| compound | system | functional | remark | result |
|---|---|---|---|---|
| amorphous SiO$_2$ film surface with an areal OH density of 4.1/nm² | reaction Ru(tmm)(CO)3 → Ru(tmm)(CO)2* + CO (Ru(tmm)(CO)3 = tricarbonyl(trimethylenemethane)ruthenium) at a full inhibitor layer of methanesulfonic acid (bound by MeSO3H + OH* → CH3SO3* + H2O; 3.4 per nm²), less one molecule per cell,, slab cell with a surface area of 1.45 nm² | rev-vdW-DF2//r2SCAN+rVV10 | not checked against measurements; one patch of a glass that a learned potential made; the slab has a lower form | ΔE$_{TS}$ (vs. separated reactants) 1.24 eV; activation barrier from the adsorbed state 1.99 eV; ΔE$_{TS}$ = E$_{TS}$(with inhibitor) − E$_{TS}$(without inhibitor), best site on each surface 0.15 eV |
| a-Ga-Zn-O (cation ratio Ga:Zn = 2:1) | Ga atom (neighbours O at 1.85, 1.93, 2.02 and 2.03 Å; H at 1.61 Å; nearest metal Ga at 2.72 Å; 1.61 Å from the defect) at an O vacancy holding one H (charge +1; as H on metal; the missing O was bonded to 3 Ga; nearest metals Ga at 1.9 Å, Ga at 2.4 Å, Ga at 2.6 Å, Ga at 3.0 Å and Zn at 3.3 Å) | DFT-r2SCAN | such values missed their lab check; a learned potential made the glass; includes a lasting rearrangement of the glass; the sign means little, as η is near 1 | NQCC C_Q for Ga-71 14.2 MHz; quadrupolar asymmetry parameter η$_Q$ 0.94 |
| CCHCHCHCCH$_2$CH$_2$CO* + O* → CCHCHCHCCHCH$_2$CO* + OH* on Rh(111) | - | optB88-vdW//rev-vdW-DF2 | not checked against measurements | reaction energy with each species adsorbed separately 0.27 eV |
| Al(C$_2$H$_5$)$_3$F(a) → Al(C$_2$H$_5$)$_3$(a) + F(a) on RhAl(110)-Al/Rh | - | RPBE//rev-vdW-DF2 | this method puts whole depositions too far uphill; a bond is so stretched that an adsorbate may be little more than its pieces | reaction energy with each species adsorbed separately 0.11 eV |
| the gas-phase ion-pair formation e⁻ + BBr2(SH) → BBr2⁺ + SH⁻ + e⁻ | - | r2SCAN-D4//ωB97X-D3(BJ) | not checked against measurements | 0 K thermochemical threshold energy 9.30 eV |
| reaction Mo(OH)* + H* → Mo* + H2O* on Mo/N-terminated β-Mo2N(001) | - | harmonic transition-state theory on rev-vdW-DF2 | this method missed its lab check on barriers; the saddle is only one stage's, and another may be higher; a much lower path may exist; DFT didn't follow the whole path | lg(k$_f$/s⁻¹) at 200 °C, site-normalised, unit coverages -10.0; lg(k$_f$/s⁻¹) at 300 °C, site-normalised, unit coverages -6.2; lg(k$_f$/s⁻¹) at 400 °C, site-normalised, unit coverages -3.6; log10 of the reverse rate constant in s⁻¹ at 300 °C, per site at unit coverages 7.4 |
| amorphous In-Ga-Zn oxide (In:Ga:Zn = 2:1:1) | 99 O atoms, defect-free, quenched sample 4 | DFT-r2SCAN | such values missed their lab check; a learned potential made the glass | average magnitude of the ¹⁷O quadrupole coupling constant C_Q over all O atoms 3.39 MHz; magnitude of the ¹⁷O quadrupole coupling constant C_Q averaged over the 40 atoms with 3 metal nearest neighbors 4.71 MHz; magnitude of the ¹⁷O quadrupole coupling constant C_Q averaged over the 57 atoms with 4 metal nearest neighbors 2.50 MHz |
| H interstitial near the amorphous Al$_2$O$_3$/amorphous InGaZnO$_4$ interface | z = 5.2 Å into a-Al$_2$O$_3$ (z = 0 at interface 2), nearest bonded atoms 1 O at q = +1 and 3 Al at q = -1 | DFT-HSE06 | one site in one model; its depth differs with its charge | net spin polarization N↑ − N↓ in charge state -1 0.00 μB; minimum bond length at the H atom (H–Al bond), charge state -1 1.696 angstrom; intrinsic atomic orbital (IAO) partial charge of H in charge state -1 -0.31 e |
| amorphous ZrO2 | reaction Zr-O + NH3 → Zr-NH2 + H-O of one molecule with one Zr-O bond, at one 2.03 Å bond picked for a low transition state, with the attacked Zr bonded to 7 O, and the leaving O to 3 Zr at angles of 106° and 110° to the bond, with the molecule beside it, before it reacts | r2SCAN+rVV10 | a learned potential made the glass; other bonds change too | Zr–O distance (attacked atom to leaving atom) 2.06 angstrom; Zr(attacked)–N(molecule) distance 3.16 angstrom; internuclear distance r from the transferred H to the N of the attacking molecule 1.03 angstrom; internuclear distance r from the migrating H to the leaving-group O 1.83 angstrom |
| In-doped polar orthorhombic HfO$_2$ (Pca2₁) with In on 6.25% of cation sites and charge-compensating vacancies on 1.56% of O sites | film orientation (001), 0% biaxial strain, Hf$_{30}$In$_2$O$_{63}$ simulation cell, one quasi-random structure | r2SCAN+rVV10 | not checked against measurements | mean static dielectric constant at fixed strain 20.6; ε$_{zz}$^S (static, z along the film normal) 21.5; ε$_∞$ (mean) 4.69; static dielectric constant along the long a axis at fixed strain 18.3; static dielectric tensor component ε$_{22}$ at constant strain 22.0; clamped static relative permittivity along the polar axis c 21.5 |
| bare TiN(100) slab | reaction [C2H6N]* + Mo(C6H6)2 → [C2H6N]Mo(C6H6)* + C6H6 at a full inhibitor layer of bis(dimethylamino)dimethylsilane (bound by SiMe2(NMe2)2 → SiC4H12N* + C2H6N*; 1.1 per nm²), less one molecule per cell,, cell footprint 1.78 nm², gas pressure set to 10 Pa | transition-state theory on optB88-vdW//r2SCAN+rVV10 | not checked against measurements; a structure isn't fully relaxed; from a constrained structure, not a true saddle; its electronic state is in doubt; with estimated vibrations | log10 of the net turnover frequency in s⁻¹ at 150 °C, neglecting competing reactions -15.9; log10 of the net turnover frequency in s⁻¹ at 250 °C, neglecting competing reactions -12.8; log10 of the net turnover frequency in s⁻¹ at 350 °C, neglecting competing reactions -10.7 |
| rs-CaO | stress-free, space group Fm-3m, pseudocubic axes a ≤ b ≤ c, single domain at 0 K and fixed strain | DFT-PBEsol | this method missed its lab check | ε$_a$(0) 15.7; static dielectric constant along b 15.7; zero-frequency relative permittivity for E ∥ c 15.7 |
| Ge(100)-(2×1), with one H on each dimer atom | reaction Ge-H* + BCl3 → Ge-Cl* + BHCl2, 1.28 nm² cell | r2SCAN+rVV10 | - | d$_{TS}$(Ge–Cl) of the bond formed in the reaction 2.76 angstrom; d$_{TS}$(B–H) of the bond formed in the reaction 1.25 angstrom; d$_{TS}$(Ge–H) of the bond cleaved in the reaction 1.92 angstrom; d$_{TS}$(B–Cl) of the bond cleaved in the reaction 1.90 angstrom; lower bound on the imaginary frequency of the transition state 144 1/cm; ZPE(TS) − ZPE(separated reactants) 0.04 eV |
| InGaZnO$_4$ quenched into the amorphous state at 270 K ps⁻¹ | Ga atom (bonded to 5 O; 3.64 Å from the defect) at an O vacancy holding two H (charge +2; as one H on metal and a hydroxyl; the missing O was bonded to 2 Ga and 1 Zn; nearest metals Ga at 1.8 Å, Zn at 1.9 Å, Ga at 2.4 Å, In at 2.8 Å and Zn at 3.6 Å) | LAK on r2SCAN geometries | such values missed their lab check; a learned potential made the glass; includes a lasting rearrangement of the glass; the sign means little, as η is near 1 | NQCC C_Q for Ga-71 -20.4 MHz |
| wurtzite Al0.67Sc0.33N with Zn on 8.33% of the cation sites and Hf on 8.33% of the cation sites | stress-free, one quasi-random Al24Sc16Hf4Zn4N48 cell | r2SCAN+rVV10 | - | c-axis longitudinal acoustic velocity with piezoelectric stiffening 7.32 km s⁻¹ |
| H-covered Si(001)-2×1, with one C atom in the nearest like top site that isn't bonded to the site | reaction H* + H* → H2(g) (recombinative desorption) at neighbouring atoms of two dimers in one row (Si-H and Si-H), 2.36 nm² cell | ωB97M-V//r2SCAN+rVV10 | r2SCAN+rVV10 missed its lab check on barriers | reaction barrier 2.89 eV; activation energy of the reverse reaction starting from the adsorbed products 0.26 eV; overall energy barrier including desorption (largest rise from any state to a later one) 2.89 eV |
| Cl on O's site in amorphous Ga-Zn oxide (Ga:Zn = 1:2) | at an O site originally bonded to Ga at 1.92 Å, Zn at 1.96 Å, Zn at 1.99 Å, Zn at 2.09 Å | HSE06 (relaxed in HSE06) | a learned potential made the glass; not checked against measurements; one site in one model; includes a lasting rearrangement of the glass | E$_{CBM}$ - E(1+/1-) -0.50 eV |
| 180° ferroelectric domain wall lying in the (10-10) plane of wurtzite Ga$_{0.954}$B$_{0.046}$N | zigzag inversion domain boundary (IDB*), single random configuration of 216 sites | PBEsol on r2SCAN+rVV10 geometries | not checked against measurements | wall energy 313 mJ/m²; average domain wall migration barrier per unit area for a one-step advance of a flat wall 539 mJ/m² |
| gas-phase reaction Ca(OEt)2 → Ca(OH)(OEt) + C2H4 | - | PBE0-D3(BJ) | not checked against measurements | reaction enthalpy ΔH$_r$ at T = 298 K 70.3 kJ mol⁻¹; molar reaction entropy Δ_rS_m at 298 K and 1 bar 144 J/(mol K) |
| pristine Cu(111) | ordered monolayer of the thiol C11H25NS (R-SH → RS* + ½ H2, R = 11-aminoundecyl), 1-molecule cell, 3.64 molecules/nm² | rev-vdW-DF2 | this kind of calculation missed its lab check; without the metal adatoms that real thiolates bind; such tilts were far too large | off-normal tilt of the molecular chains 53 degrees |
| zincblende Si$_{0.5}$Ge$_{0.5}$ | mercury at the silicon position (Hg$_\text{Si}$), ordered alloy, total magnetic moment 2 μB for q = 0 and 1 μB for q = -1 | HISS | the spin is unsure; such values missed their lab check | vertical photoluminescence energy for electron capture at charge 0 0.75 eV; vertical photoionization energy for electron emission from charge state -1 1.03 eV; vertical emission energy for recombination of a valence band hole with the defect in charge state -1 0.32 eV; vertical photoionization energy for hole emission from charge state 0 0.60 eV |
| the reaction CH2CHCHC* → CHCHCHC* + H* on Al-terminated Al3Ti(110) | - | harmonic transition-state theory on optB88-vdW//rev-vdW-DF2 | the same calculation in rev-vdW-DF2 missed its lab check on barriers | log10 k$_f$(200 °C) in s⁻¹ 0.3; log10 k$_f$(300 °C) in s⁻¹ 2.7; log10 k$_f$(400 °C) in s⁻¹ 4.3; log10 of the reverse rate constant in s⁻¹ at 300 °C, per site at unit coverages 2.1 |
| the gas-phase ion-pair formation e⁻ + TaClBr4 → TaClBr3⁺ + Br⁻ + e⁻ | - | r2SCAN-D4//ωB97X-D3(BJ) | not checked against measurements | 0 K thermochemical threshold energy 6.53 eV |
| amorphous MoO3 with 4.1 OH per nm² (a model of molybdenum's native oxide), carrying the product of Mo(CO)6 → Mo(CO)5* + CO | H2 adsorbed, 1.46 nm² cell | r2SCAN+rVV10 | one patch of a glass that a learned potential made; the precursor's own reaction is doubtful | shortest H–H distance between the molecule and the surface 2.11 angstrom; q$_{Bader}$ of the adsorbed molecule 0.01 e |
| the aqueous cleavage of the Zn-O bond of Zn(OH)(H2O)2-OSn(OH)3 (a cluster model of an oxide of In, Ga, Zn or Sn, such as IGZO or ITO) by water | 3 further explicit waters, in pure water, hydrolysis | ωB97M-V/C-PCM//B3LYP-D4 | this method missed its lab check; the metal has fewer neighbors than in many solids, so may react far more easily than its film; the metal may hold too few waters; ωB97M-V's barriers on metals are below measured ones; forms with a further bridge, which can be much lower, were left out | maximum Gibbs energy rise from the reactants or any minimum to a later transition state at 25 °C 25.5 kJ mol⁻¹; common logarithm of the transition-state theory (TST) rate per bond per second in pure water at 25 °C 8.3 |
| Si | interstitial hydrogen neighboring a substitutional gold dopant (H$_\text{i}$–Au$_\text{Si}$), charge -2, C3v symmetry, local vibrational mode: the only one, mainly a stretch of Au-H | RPBE at r2SCAN's lattice | - | harmonic frequency calculated in the 64-atom host supercell with one k-point 1795 1/cm |
| amorphous HfO2 with 6.7 OH per nm² | reaction O-H* + Hf(NEtMe)4 → O-Hf(NEtMe)3* + HNEtMe (Hf(NEtMe)4 = tetrakis(ethylmethylamido)hafnium) at a full inhibitor layer of trimethoxy(propyl)silane (bound by Si(nPr)(OMe)3 + H* → SiC5H13O2* + CH4O; 2.5 per nm²), 1.19 nm² cell | ωB97M-V//r2SCAN+rVV10 | not checked against measurements; from a constrained structure, not a true saddle; one patch of a glass that a learned potential made | ΔE$_{TS}$ (vs. separated reactants) 2.68 eV; activation barrier from the adsorbed state 3.53 eV; ΔE$_{TS}$ = E$_{TS}$(with inhibitor) − E$_{TS}$(without inhibitor), best site on each surface 4.93 eV |
| a-In-Ga-O (cation ratio In:Ga = 3:1) | O atom (bonded to 4 In; 2.91 Å from the defect) at an O vacancy holding two H (charge +2; as one H on metal and a hydroxyl; the missing O was bonded to 2 In and 2 Ga; nearest metals Ga at 2.0 Å, In at 2.2 Å, Ga at 2.2 Å, In at 2.7 Å and Ga at 3.4 Å) | LAK on r2SCAN geometries | such values missed their lab check; a learned potential made the glass | ¹⁷O quadrupolar coupling constant C_Q 1.13 MHz |
| the gas-phase dissociative electron attachment e⁻ + Co(CO)2(NO)(NH3) → Co(CO)2(NH3)⁻ + NO | - | r2SCAN-D4//ωB97X-D3(BJ) | not checked against measurements; the double hybrid and the other functionals disagree | 0 K thermochemical threshold energy 1.67 eV |
| isolated neutral Cl–Ge diatomic system | lowest state found, referenced to the free atoms | scalar-relativistic MP2 | not checked against measurements | interaction energy at a separation of 0.4 Å 1954.3 eV; interaction energy at a separation of 0.45 Å 1439.2 eV; interaction energy at a separation of 0.5 Å 1072.9 eV; interaction energy at a separation of 0.6 Å 583.0 eV; interaction energy at a separation of 0.7 Å 334.0 eV; interaction energy at a separation of 0.8 Å 205.2 eV |
| wurtzite GaN co-doped with Be (25% of cation sites) and Sn (25% of cation sites) | relaxed lattice parameters and positions (zero stress), one Ga$_{24}$Be$_{12}$Sn$_{12}$N$_{48}$ SQS, no configurational averaging | DFT (LDA) | not checked against measurements | kt2 (electromechanical coupling) 3.2 % |
| amorphous In-Ga-Zn-O (In:Ga:Zn = 2:1:2) | Ga atom (with a share of the trapped electrons; neighbours O at 1.87, 1.87 and 1.97 Å; nearest metal Zn at 2.55 Å; 1.53 Å from the defect) at an O vacancy (charge 0; the missing O was bonded to 1 In, 1 Ga and 1 Zn; nearest metals Ga at 1.5 Å, Zn at 1.6 Å, In at 2.2 Å, Zn at 3.3 Å and Zn at 3.4 Å) | DFT-r2SCAN | not checked against measurements; a learned potential made the glass; with the core hole its sign may differ | initial-state contribution to the Ga 1s binding energy shift from the average over Ga atoms in the defect-free film 0.22 eV; ΔE$_B$(Ga 1s, initial state) with respect to the same site in the defect-free cell 0.33 eV |